1. NbTaLi2O6 (R-3), under biaxial strain of -1% in the (0001) plane: HSE06@PBE calculated energy band gap 4.75 eV
2. Ta2ScLuO8 (P2), under biaxial strain of -1.5% in the (001) plane: r2SCANh calculated energy band gap 5.60 eV